Ta2WN3 (space group Amm2) | SevenNet-0 (machine-learned potential) | shear modulus (Hill average) 129.8 GPa | Young's modulus (Hill average) 344.4 GPa | Poisson's ratio (Hill average) 0.327 | longitudinal speed of sound in a polycrystal 5.794 km/s | transverse speed of sound in a polycrystal 2.936 km/s | elastic Debye temperature 443.2 K
HfInTe2 (space group R-3m) | SevenNet-l3i5 (machine-learned potential) | shear modulus (Hill average) 8.83 GPa | Young's modulus (Hill average) 22.84 GPa | elastic constant C11 36.51 GPa | elastic constant C12 5.55 GPa | elastic constant C13 3.92 GPa | elastic constant C33 72.79 GPa
Ca2FeO2F2 (space group I4/mmm) | PBEsol (remark: doubtful) | shear modulus (Hill average) 58.71 GPa | Young's modulus (Hill average) 146.4 GPa | elastic constant C11 197.2 GPa | elastic constant C12 48.75 GPa | elastic constant C13 53.81 GPa | elastic constant C33 163.5 GPa
K2Ag2SeTe (space group P-6m2) | N12 | shear modulus (Hill average) 14.30 GPa | Young's modulus (Hill average) 36.22 GPa | elastic constant C11 71.65 GPa | elastic constant C12 36.31 GPa | elastic constant C13 9.79 GPa | elastic constant C33 24.32 GPa
SrLaAgSn (space group F-43m) | MACE-MPA-0 (machine-learned potential) | shear modulus (Hill average) 21.42 GPa | Young's modulus (Hill average) 55.24 GPa | elastic constant C11 65.43 GPa | elastic constant C12 32.92 GPa | elastic constant C44 25.76 GPa | Poisson's ratio (Hill average) 0.290
LiAgGa2Te4 (space group I-42m) | BEEF-vdW | shear modulus (Hill average) 14.27 GPa | Young's modulus (Hill average) 37.22 GPa | elastic constant C11 43.84 GPa | elastic constant C12 27.70 GPa | elastic constant C13 24.19 GPa
BaHfAs2 (space group P63/mmc) | PET-OMat-S (machine-learned potential) | shear modulus (Hill average) 36.50 GPa | Young's modulus (Hill average) 91.93 GPa | elastic constant C11 97.81 GPa | elastic constant C12 38.99 GPa | elastic constant C13 46.40 GPa | elastic constant C33 117.6 GPa
MgYCuGa (space group F-43m) | PET-MAD-S 1.6 (machine-learned potential) | shear modulus (Hill average) 24.83 GPa | Young's modulus (Hill average) 65.63 GPa | elastic constant C11 94.92 GPa | elastic constant C12 44.68 GPa | elastic constant C44 24.63 GPa | Poisson's ratio (Hill average) 0.322
BSeF (space group P3m1) | rev-vdW-DF2 | shear modulus (Hill average) 26.54 GPa | Young's modulus (Hill average) 64.02 GPa | elastic constant C11 160.0 GPa | elastic constant C12 24.68 GPa | elastic constant C13 4.49 GPa
CrMoCo8 (space group P4/m) | PET-OMat-S (machine-learned potential) | shear modulus (Hill average) 103.6 GPa | Young's modulus (Hill average) 255.8 GPa | elastic constant C11 271.6 GPa | elastic constant C12 87.77 GPa | elastic constant C13 123.2 GPa | elastic constant C33 235.5 GPa
SrH2PbO2BrCl (space group Cm) | MACE-MPA-0+D3(BJ) (machine-learned potential) | shear modulus (Hill average) 8.37 GPa | Young's modulus (Hill average) 23.11 GPa | highest zone-centre vibration of the computed cell 3668 cm⁻¹ | energy of mixing from SrH2PbO2Br2 and SrH2PbO2Cl2 in the Cm structure 4.496 meV/atom | Poisson's ratio (Hill average) 0.380 | longitudinal speed of sound in a polycrystal 2.942 km/s
Be2Si2PBi3 (space group C2) | PBEsol | shear modulus (Hill average) 37.59 GPa | Young's modulus (Hill average) 93.36 GPa | Poisson's ratio (Hill average) 0.242 | longitudinal speed of sound in a polycrystal 4.152 km/s | transverse speed of sound in a polycrystal 2.423 km/s
Sr2OBrI (space group C2/m) | PBEsol | shear modulus (Hill average) 6.17 GPa | Young's modulus (Hill average) 16.81 GPa | Poisson's ratio (Hill average) 0.361 | longitudinal speed of sound in a polycrystal 2.624 km/s | transverse speed of sound in a polycrystal 1.224 km/s
Mg4SSe2Te (space group P-4m2) | PET-OMAD-S (machine-learned potential) | shear modulus (Hill average) 12.88 GPa | Young's modulus (Hill average) 35.24 GPa | elastic constant C11 67.00 GPa | elastic constant C12 28.72 GPa | elastic constant C13 40.29 GPa | elastic constant C33 49.12 GPa
Cd6HgTe7 (space group R3m) | PBEsol | shear modulus (Hill average) 14.14 GPa | Young's modulus (Hill average) 38.09 GPa | elastic constant C11 64.33 GPa | elastic constant C12 32.02 GPa | elastic constant C13 28.13 GPa
TaCoGe (space group P4/nmm) | MACE-MPA-0 (machine-learned potential) | shear modulus (Hill average) 62.47 GPa | Young's modulus (Hill average) 169.4 GPa | elastic constant C11 245.3 GPa | elastic constant C12 140.1 GPa | elastic constant C13 166.9 GPa | elastic constant C33 388.2 GPa
Mg3Y6Cu2Ni (space group Cmmm) | MACE-MPA-0 (machine-learned potential) | shear modulus (Hill average) 24.47 GPa | Young's modulus (Hill average) 63.31 GPa | highest zone-centre vibration of the computed cell 209.7 cm⁻¹ | energy of mixing from MgY2Cu and MgY2Ni in the P4/mmm structure -1.097 meV/atom | Poisson's ratio (Hill average) 0.294 | longitudinal speed of sound in a polycrystal 4.287 km/s
Sn2Bi2STe4 (space group P-3m1) | rVV10 | shear modulus (Hill average) 21.51 GPa | Young's modulus (Hill average) 54.06 GPa | elastic constant C11 71.43 GPa | elastic constant C12 21.40 GPa | elastic constant C13 26.02 GPa
Tl2HfZrS4Cl2 (space group Pm) | PET-OMat-S (machine-learned potential) | shear modulus (Hill average) 10.78 GPa | Young's modulus (Hill average) 28.48 GPa | highest zone-centre vibration of the computed cell 320.3 cm⁻¹ | energy of mixing from TlHfS2Cl and TlZrS2Cl in the P21/m structure 0.087 meV/atom | Poisson's ratio (Hill average) 0.321 | longitudinal speed of sound in a polycrystal 2.775 km/s
Zn7S3SeTe3 (space group R3m) | PET-OMat-S (machine-learned potential) | shear modulus (Hill average) 25.39 GPa | Young's modulus (Hill average) 65.54 GPa | elastic constant C11 90.49 GPa | elastic constant C12 33.60 GPa | elastic constant C13 29.75 GPa | elastic constant C33 102.8 GPa
MgCdHgMnO4 (space group Cm) | PET-OMat-S (machine-learned potential) (remark: not the ground state) | shear modulus (Hill average) 22.70 GPa | Young's modulus (Hill average) 63.07 GPa | Poisson's ratio (Hill average) 0.389 | longitudinal speed of sound in a polycrystal 4.493 km/s | transverse speed of sound in a polycrystal 1.913 km/s | elastic Debye temperature 259.5 K
La2PdGe (space group Amm2) | PBEsol | shear modulus (Hill average) 21.85 GPa | Young's modulus (Hill average) 58.90 GPa | Poisson's ratio (Hill average) 0.348 | longitudinal speed of sound in a polycrystal 3.544 km/s | transverse speed of sound in a polycrystal 1.712 km/s | elastic Debye temperature 194.8 K
Sc4ZrN4 (space group I4/m) | SevenNet-0 (machine-learned potential) | shear modulus (Hill average) 86.10 GPa | Young's modulus (Hill average) 222.7 GPa | elastic constant C11 297.9 GPa | elastic constant C12 107.7 GPa | elastic constant C13 122.9 GPa | elastic constant C33 314.1 GPa
MgVCl6 (space group R-3) | MACE-MPA-0 (machine-learned potential) | shear modulus (Hill average) 16.54 GPa | Young's modulus (Hill average) 37.08 GPa | elastic constant C11 30.18 GPa | elastic constant C12 -2.14 GPa | elastic constant C13 12.30 GPa | elastic constant C33 62.38 GPa